[revPBE] In2AlAs3 [P3m1], (11-20) face, film 6.4 angstroms in thickness: ionization potential = 5.01 eV
[r2SCAN] YScInN3 [Imm2], (010) face, film 9.5 angstroms in thickness: ionization potential = 3.95 eV
[LDA] WS2, Mo substituting for W (MoW) in a sheet, sublattice concentration 1/12: ionization potential = 5.95 eV
[HSE06@PBE] epsilon-InSe [P-6m2], 2D sheet, thickness of 2 layers: ionization potential = 6.00 eV